Calculated properties

The band of the rock of CH3 bonded to N (the lower in wavenumber of 2 such; 3 modes per cell) at the reacting site after the step O-H* + Hf(NEtMe)4 → O-Hf(NEtMe)3* + HNEtMe on amorphous SiO<sub>2</sub> surface model (OH coverage = 4.1 nm⁻²) (cell area 1.5 nm²) was studied in rev-vdW-DF2 (remark: not checked against measurements; one small patch, and a learned potential made the glass; the product may have lower forms), where its IR intensity per cell from the dynamic dipole normal to the surface equals 1.4 km/mol.